First-principles data

Task: estimate the GGA-PBE result for Ta2NbCo3Ge2Si in Amm2 (remark: doubtful: it includes the strain energy of another functional's geometry).
Answer: mixing energy relative to Nb3Co3Ge2Si and Ta3Co3Ge2Si in the P-62m structure -0.859 meV atom⁻¹